Calculated properties

Crystal, Space group, System, Method, Remark, Result
initially clean GaN(10-10) after adsorption of 4.1 H atoms per nm², -, A = 0.99 nm² per surface cell, r²SCAN+rVV10, -, "mean Bader charge before modification of surface Ga bonded to 1 H of the added atoms 1.55 e; mean Bader charge of surface Ga bonded to 1 added H, after modification 1.52 e; pre-modification average Ga–N back-bond distance (bonds that remain unbroken) at surface Ga sites that bind 1 added H 1.867 Å; mean Ga–N back-bond length after modification, intact back bonds of surface Ga bonded to 1 added H 1.962 Å"
"β-Si3N4(10-10), initially bare, with 2 N replaced by 3 O at 3.0 per nm²", -, "recoil ejection of SiO from the surface, single trajectory, E_recoil = 20.83 eV, SiO with its bridging ligands kicked collectively along the outward normal, 1 Si–N + 2 Si–O + 1 O–Si bonds to the surface, Si depth 1.04 Å below the top atom, cell area 1.32 nm², 0 K", r²SCAN molecular dynamics, -, PE gain (t = 5.82 fs) 4.01 eV; PE gain (t = 12.78 fs) 8.35 eV; PE gain (t = 20.83 fs) 10.93 eV; PE gain (t = 32.38 fs) 13.95 eV; PE gain (t = 46.4 fs) 13.48 eV; PE gain (t = 63.45 fs) 13.40 eV
OSG (SiCOH) with one methyl group per Si atom (modeled as Si22C22O33H66), -, "reaction Si-O + CH3OH → Si-OCH3 + H-O of one molecule with one Si-O bond, single typical site: bond length 1.63 Å, Si under attack with 3 O and 1 C neighbors, departing O with 2 Si neighbors and a bond angle of 148°", rev-vdW-DF2 on r²SCAN+rVV10 geometries, "barely checked against measurements; the glass is a bond-switching model; probably about 0.2 eV too low, to judge by coupled cluster on molecules", ΔE‡ (relative to the separated gas molecule and glass) 1.47 eV; reaction barrier measured from the molecule's most stable state beside the bond 1.71 eV
ScAl3, Pm-3m, "freestanding 1.3-nm-thick (110)-oriented thin film, 9-atomic-layer slab, Al termination on both surfaces, ordered O overlayer adsorbed on the upper one at a coverage of 4.2 atoms/nm², 300 K, current ∥ [1-10]", RPBE on rescaled r²SCAN geometries, not checked against measurements, ballistic Landauer conductance per unit width at μ − E_F = -0.2 eV 5.01 G₀/nm; ballistic Landauer conductance per unit width at μ − E_F = -0.1 eV 5.94 G₀/nm; ballistic Landauer conductance per unit width at μ − E_F = +0.1 eV 5.18 G₀/nm; ballistic Landauer conductance per unit width at μ − E_F = +0.2 eV 4.87 G₀/nm
W, Im-3m, "ledge along [01-1] characteristic of vicinal planes tilted towards (111) from the (211) face, vicinal (322), 9.1 Å terraces, step height 1 ML, no reconstruction, W site with CN = 10 for r_cut = 3.28 Å", DFT-PBEsol, -, outward relaxation perpendicular to the vicinal surface relative to the bulk-terminated position -0.07 Å; mean signed deviation of bond lengths from their bulk values -1.6 %; occupied d-band center relative to the Fermi level -2.59 eV
cyclo[CH2CH2CHCHCH](ad) → HCp(ad) + H(ad) on Mo5Si3(110) (Si-terminated), -, -, optB88-vdW//rev-vdW-DF2, not checked against measurements, ΔE_rxn (species adsorbed separately) -0.30 eV
bare α-Al2O3(0001), -, "F atom (bonded to S; F-S 1.60 Å) of intact adsorbed SF4, coverage 0.73 per nm²", r²SCAN ΔSCF on r²SCAN+rVV10 geometries, "not checked against measurements; partly dissociated, with a bond stretched by over 18%; at best metastable, as a reacted form is lower; less sure, as electrons probably drifted into a level that the hole pulls down", "F 1s XPS chemical shift with respect to the F atom of gas-phase SF4 that is bound to S and lies 1.56 Å from its non-hydrogen neighbour -2.45 eV; final-state (screening) part of the F 1s shift (relative to F bonded to S in gaseous SF4, 1.56 Å from its heavy neighbour) -1.95 eV"
amorphous form of Ga2O3, -, "O atom (bonded to 4 Ga; 2.99 Å from the defect) at interstitial H (charge +1; as a hydroxyl; nearest metals Ga at 2.3 Å, Ga at 2.6 Å, Ga at 2.7 Å, Ga at 2.7 Å and Ga at 2.9 Å)", LAK on r²SCAN geometries, such values missed their lab check; a learned potential made the glass, C_Q (e²qQ/h) of ¹⁷O -2.30 MHz
α-quartz SiO2, P3_221, "Al–K complex (Al_{Si}–K_{i}), charge +1, spin 1/2, about C1 symmetry, nucleus: O with 2 Si at 1.61 to 1.63 Å, 4.84 Å from the atom with the most spin", PBEsol on HSE06 geometries, "HSE06, which gave the structure, may spread the hole too far", ¹⁷O A_iso -7.54 MHz; ¹⁷O anisotropic HFCC A_aniso (A∥ = A_iso + 2A_aniso) -4.76 MHz; ¹⁷O NQCC -4.99 MHz; atomic spin population (Voronoi partitioning) 0.029 electrons
CoSi2, Fm-3m, "decohesion at a (111) layer of silicon atoms substituting for cobalt, fluorite-type structure, 2.05 Si per nm² or 1 per 4 primitive cells of the plane, neutral cell, cut between atomic planes 1.53 Å apart, with Si outermost on both sides, with Si on the relaxed surface after cleaving", DFT (r2SCAN), -, work function φ (of the face with Si) 4.6 eV
fluorinated (111)-oriented slab of bixbyite In2O3 with 3.4 × 10¹⁴ fluorine atoms per cm², -, "reaction In* + 3 F* + iPrOH(g) → In vacancy + InF2(OiPr)(g) + HF(g) at a top In atom (originally bonded to 3 O and 3 F), A = 1.78 nm² per surface cell", rev-vdW-DF2//r²SCAN+rVV10, r2SCAN+rVV10 missed its lab check on which materials etch, "overall reaction energy, normalized per atom removed 5.65 eV"
"single aluminum adatom at an A-type step, with its square microfacet, on Ag(111)", -, -, r²SCAN+rVV10, "the adatom is metastable, as it's lower once it enters or rearranges the surface", "adsorption energy difference between the foot of the step and the terrace (step minus terrace, negative if the step is favored) -0.764 eV"
polar orthorhombic (Pca21) HfO2 with La on 6.25% of the cation sites and compensating vacancies on 1.56% of the O sites, -, "film constrained in plane to the (001) net of the polar phase, biaxially strained by -3%, own lowest-energy orientation, alloy modeled by one Hf30La2O63 SQS", DFT (LDA), not checked against measurements, shortest pseudocubic lattice parameter 4.853 Å; intermediate axis length of the pseudocubic unit cell 5.055 Å; long-axis lattice parameter of the pseudocubic cell 5.272 Å
c-BP, -, interstitial Pt atom (Pt_{i}), DFT (r2SCAN), -, "nearest-neighbour Pt–B distance, charge state +2 1.96 Å; nearest-neighbour Pt–B distance, charge state +1 2.00 Å; nearest-neighbour Pt–B distance, charge state 0 2.01 Å"
baddeleyite-type HfO2, -, "vacancy–vacancy complex (V_{O}–V_{O}), 4-fold Hf-coordinated O site (mean distance 2.20 Å) and 4-fold Hf-coordinated O site (mean distance 2.20 Å), total magnetic moment 0 μB for q = -2 and 1 μB for q = -3", hybrid DFT (HSE06), the spin is unsure; such energies were too low in their lab check, "vertical optical ionization energy, electron to the conduction band, initial charge state -3 0.64 eV"
wurtzite AlN, P63mc, "Li on Al's site next to interstitial H, charge +1, spin 1, about Cs symmetry, nucleus: Al with 4 N at 1.87 to 1.90 Å, 1.9 Å from the atom with the most spin, mean of 4 alike", PBEsol on HSE06 geometries, the ground state is unsure, e²qQ/h of ²⁷Al 3.26 MHz; atomic spin population (Voronoi partitioning) 0.001 electrons
decomposition of surface-bound CH3CH2OH to surface-bound CH2CH2OH and H on Ir(111) with 2.9 coadsorbed CH2CHCH2 per nm², -, lateral cell area: 1.03 nm², rev-vdW-DF2, this method missed its lab check on clean surfaces' barriers; any barrier to entering the layer is left out, E_TS relative to the gas-phase reactant 0.27 eV
a-Al2O3/a-In3GaZn2O8 stack, -, In atom (bonded to 5 O at 2.08 to 2.24 Å; 2.5 Å from the defect's centre; 7.0 Å into the amorphous In3GaZn2O8 from the other interface) at an O vacancy with added 2 H (charge +4; 6.8 Å into the amorphous In3GaZn2O8 from the interface) in a stack, HSE06 ΔSCF, atoms' shifts narrowly missed their lab check; one small model of the interface; includes a wider rearrangement of the stack; an unsure alignment; the passivant doesn't stay bonded at the defect; the defect has rebonded away from its first site, In 3d binding energy shift relative to the average inside the defect-free amorphous In3GaZn2O8 1.04 eV
dissociation of adsorbed MoI4 into adsorbed MoI3 and I on Al-precovered Mo(110) (14.3 Al atoms per nm²), -, lateral cell area: 1.12 nm², rev-vdW-DF2, -, "Mo–I distance in the transition state, breaking bond 3.73 Å; imaginary frequency of the transition state (magnitude, rigid slab) 41 cm^-1; transition-state net Bader charge of the adsorbate -2.95 e; ZPE correction to E_a,fwd -0.01 eV"
Cu(iPr-amd) adsorbed on Al/Cu-terminated θ-CuAl2(101), -, "iPr-amd: N,N'-diisopropylacetamidinate", rev-vdW-DF2, this method missed its lab check on binding energies, "ΔG_ads (harmonic approximation, 200 °C, 10 Pa) -2.83 eV; ΔG_ads (harmonic approximation, 300 °C, 10 Pa) -2.50 eV; ΔG_ads (harmonic approximation, 400 °C, 10 Pa) -2.18 eV"
clean (100) surface of copper, -, "C atom (in CH3In; bonded to 3 H and In) of reacted InMe3 (split into CH3In (on Cu) and 2 × CH3 (on Cu)), adsorbed at an areal density of 0.99/nm²", RPBE ΔSCF on r²SCAN+rVV10 geometries, "its lab check passed, but had no case like this; other products may be lower; a charge-transfer final state, so the main line may lie higher", BE(C 1s) relative to the Fermi edge with single-line experimental calibration 283.91 eV
"Ge(100)-(2×1), with one OH and one H on each dimer, and every OH on the same side of the row", -, "etch step (*Ge)2(*GeH)Ge(OH) + HCl(g) → (*Ge)(*GeH)GeCl(OH) + *GeH (HCl breaking the Ge-Ge back bond), at the Ge that starts bonded to O at 1.80, Ge at 2.44, Ge at 2.45 and Ge at 2.52 Å, whose 2.45 Å bond breaks, 1.28 nm² cell", rev-vdW-DF2//r²SCAN+rVV10, r2SCAN+rVV10 missed its lab check on barriers; a higher saddle may lie on the way; a lower path may exist; the saddle covers only a later part of the step, barrier height relative to the separated reactants 1.30 eV
amorphous 1:2:1 indium-gallium-zinc oxide, -, "Zn atom (bonded to 4 O; 3.11 Å from the defect) at interstitial H (charge -1; as a hydroxyl; nearest metals Ga at 2.5 Å, In at 2.7 Å, In at 3.0 Å, Ga at 3.1 Å and Zn at 3.1 Å)", DFT (r2SCAN), "such values missed their lab check; a learned potential made the glass; it may ionize in a larger cell; metals trap two of the electrons, and in HSE06 such forms are almost never as stable as charge +1", ⁶⁷Zn NQCC (C_Q) -22.1 MHz; EFG asymmetry parameter η 0.53
amorphous In-Ga oxide (In:Ga = 2:1), -, "Ga atom (bonded to 5 O at 1.84 to 2.09 Å), defect-free, quenched sample 4", HSE06 on r²SCAN geometries, such values missed their lab check; a learned potential made the glass, ⁷¹Ga quadrupole coupling C_Q (eQV_zz/h) 24.0 MHz
MgO, Fm-3m, "Ga on Mg's site next to Sc on Mg's site, in its lowest form at each charge", DFT (r2SCAN), the supercell may bias an open shell's anisotropy; not checked against measurements, "minimum eigenvalue of the elastic dipole tensor P(q = -1), electron chemical potential at the VBM (positive for a defect that expands the host) 14.5 eV; intermediate principal value of the elastic dipole tensor (positive = expansive) for charge state -1, Fermi level at the VBM 21.4 eV; largest elastic dipole eigenvalue at charge -1, Fermi energy at the valence-band maximum (positive if the lattice expands) 22.9 eV"
gas-phase dissociative electron attachment e⁻ + PMe2(SiMe3) → PMe(SiMe3) + CH3⁻, -, -, ωB97M-V//ωB97X-D3(BJ), not checked against measurements, thermochemical onset at 0 K 3.03 eV
gaseous Rh(OH)3F3, -, -, PW6B95-D3(BJ)//ωB97X-D3(BJ), "the doublet is spin-contaminated, so the true gap may be twice this", energy of the doublet relative to the quartet 8.7 kJ/mol
gas-phase ligand exchange Ni(Me-amd)2 + SiH2Cl2 → Ni(Me-amd)Cl + SiH2ClN(C(CH3)(NCH3))(CH3), -, "Me-amd: N,N'-dimethylacetamidinate", PW6B95-D3(BJ)//ωB97X-D3(BJ), not checked against measurements, ΔH_rxn at 298 K -15.5 kJ/mol
Ti2N, P4_2/mnm, helium trapped by the titanium vacancy, RPBE on rescaled r²SCAN geometries, not checked against measurements, log10 of the vacancy concentration per host atom required to trap 50% of the He at 100 °C -25.3; log10 of the vacancy concentration per host atom required to trap 50% of the He at 400 °C -13.9; log10 of the vacancy concentration per host atom required to trap 50% of the He at 800 °C -8.6
the aqueous cleavage of the Zr-O bond of Zr(OH)3-OZr(OH)3 (a cluster model of ZrO2) by OH⁻, -, "6 further explicit waters, etchant at 1 mol/L, hydrolysis", ωB97M-V/C-PCM//B3LYP-D4, "this method missed its lab check; includes the metal's uptake of water; the metal may hold too few waters; forms with a further bridge, which can be much lower, were left out", "ΔG of the reactant complex vs. separated reactants (25 °C) -186.8 kJ/mol; ΔG‡ (Zr–O cleavage, 25 °C, vs. separated reactants) -134.2 kJ/mol; G(product complex) − G(separated reactants) at 25 °C -163.0 kJ/mol"
Si(100)-(2×1):H with H–Si–Si–H dimers, -, "F atom (in C4F5; bonded to C; F-C 1.31 Å; one of 4 alike) of reacted hexafluorobutadiene (split into C4F5 (on Si) and F (on Si)), adsorbed at an areal density of 0.85/nm²", r²SCAN ΔSCF on r²SCAN+rVV10 geometries, not checked against measurements; other products may be lower, "F 1s core-level shift vs. gas-phase C4F6 (F bonded to C, F–C bond length 1.31 Å) -1.89 eV; initial-state part of the F 1s shift (relative to F bonded to C in gaseous C4F6, F-C 1.31 Å) -0.58 eV; final-state (screening) part of the F 1s shift (relative to F bonded to C in gaseous C4F6, F-C 1.31 Å) -1.31 eV"
the first transition state in the aqueous cleavage of the Ge-Si bond of GeH3-SiH3 (a cluster model of SiGe) by OH⁻ with N(CH3)4⁺, -, "3 further explicit waters, etchant at 1 mol/L, its parts already together, direct path with no adduct; at this point: Ge-O forms and Ge-Si breaks", B3LYP-D4/C-PCM, -, "d(Ge–Si) for the bond to the leaving group 3.087 Å; imaginary frequency magnitude 58 cm^-1; r(Ge–O, forming) 1.912 Å; forming bond–leaving group bond angle 171 °"